Computed values

Crystal	Symmetry	System	Method	Remark	Result	experimental value
LiPt6Pd	P4/mmm	neutral B interstitial, 32-atom cell, from the pure elements	PET-OMAD-S (machine-learned potential)	-	E_f -0.28 eV	-
wurtzite cadmium(II) telluride(10-10) surface	P63mc	thickness t = 15.9 Å	PBE+D3(BJ)	-	EA 4.05 eV	CdTe (F-43m): electron affinity 4.28 eV (p-type)
InGaBi2	P3m1	(11-20) surface, 4.7 Å film	DFT-PBE	-	avg. NN distance rNN 2.790 angstrom; vertical distance between the film's topmost and bottommost nuclei 3.178 angstrom; min. internuclear distance 2.747 angstrom	-
Si3C	R3m	aluminum substituting for silicon (next to 3 C), 1 out of 21	DFT-r2SCAN	-	substitutional energy -1.50 eV	-
zirconium oxide(100) surface	Pca21	thickness t = 10.6 Å	HSE06@PBE	-	valence band maximum below the vacuum level 8.33 eV	-
GeSi3C3Sn	P3m1	-	PET-OMat-S (machine-learned potential)	-	incompressibility 129 GPa	-
In2TeS	Pmn21	-	DFT-PBE	without LO-TO splitting	top zone-centre optical mode 292 1/cm	-
In3AgNi(11-20) surface	P3m1	thickness t = 7.0 Å	DFT-PBE	-	avg. NN distance rNN 2.719 angstrom; vertical distance between the film's topmost and bottommost nuclei 5.351 angstrom; min. internuclear distance 2.619 angstrom	-
Fe4Ni3PdB8	Cm	-	MACE-MPA-0 (machine-learned potential)	-	modulus of rigidity (Hill average) 89.81 GPa; Young's modulus (Voigt–Reuss–Hill average) 237.0 GPa; highest phonon frequency at q = 0 for the cell used in the calculation 687.8 1/cm; alloy formation enthalpy from the Pmn21 parent compounds FeNiB2 and FePdB2 17.11 meV per atom	-
PtCoSi4	R-3m	-	DFT-PBEsol	-	electronic DOS in a window of about ±0.4 eV centered on the Fermi energy 0.207 states/eV per atom	-
zinc-blende Si0.5Ge0.5	-	indium substituting for silicon, 1 out of 27	DFT-PBE	-	calculated widest DOS gap near the Fermi level EF 0.454 eV; calculated energy separation between the highest filled and lowest empty states 0.000 eV	Si0.5Ge0.5 (alloy, amorphous): optical gap 1.45 eV (film, hydrogenated a-Si,Ge:H, about 50 at.% Ge, glow discharge, Tauc plot)
GaAuLi2	F-43m	aluminum substituting for gallium, 1 out of 8	DFT-r2SCAN	-	lattice parameter along the a axis 6.163 angstrom; mean dopant-site bond length (CN = 8) 2.670 angstrom; change in cell volume per atom 0.006 %	-
NbTa2C2Si(110) surface	I4mm	thickness t = 4.4 Å	DFT-PBE	-	electronic DOS in a window of about ±0.2 eV centered on the Fermi energy 0.564 states/eV per atom	-
niobium mononitride	-	thin film exposing the (10-10) face, ~8 Å thick, outermost Nb replaced by Ta	DFT-HSE06	doubtful: this k-mesh is coarse for a metal	work function φ 3.92 eV	-
ordered In0.75Ga0.25As0.5Sb0.5(010) surface	Cm	thickness t = 6.6 Å	DFT-r2SCAN	-	specific surface energy 0.54 J/m^2	-
Ge2N2O(010) surface	Cmc21	thickness t = 11.7 Å	HSE06@PBE	-	EA 4.64 eV	-
ordered Mg0.5Zn0.5O	R-3m	neutral magnesium-on-zinc antisite, 32 atoms per supercell, pure elements as reference	DFT-PBE	-	E_f -2.91 eV	-
L10 PdPt	P4/mmm	neutral O interstitial, 32-atom cell, Pt-rich	DFT-PBEsol	-	E_f 1.37 eV	-
Al2RhRu	P4/mmm	-	DFT-PBEsol	-	atomic volume 13.1 A^3/atom	-
γ-germanium(IV) nitride	-	sulfur substituting for nitrogen, 1 out of 16	DFT-PBE	-	lattice parameter along the a axis 8.456 angstrom; mean dopant-site bond length (CN = 4) 2.339 angstrom; change in cell volume per atom 5.231 %	-
MoNbSe4	Pmma	freestanding sheet, thickness 1 layer	r2SCAN+D3(BJ)-ATM	-	calculated Eg 0.00 eV	-
BaTeS2	P-421m	(100) surface, 7.2 Å film	DFT-r2SCAN	-	valence band maximum below the vacuum level 5.69 eV	-
TiO2	I41/amd	Al substituting for Ti, under +2.4% of biaxial strain in the (001) plane, 1 in 8	DFT-PBEsol	-	lattice parameter along the a axis 6.042 angstrom; length of lattice vector c 7.912 angstrom; mean dopant-site bond length (CN = 4) 1.762 angstrom; change in cell volume per atom -1.412 %	-
CuPt-ordered Ga0.5Al0.5As(11-20) surface	-	thickness t = 8.1 Å	WC	doubtful: it includes the strain energy of another functional's geometry	specific surface energy 0.76 J/m^2	-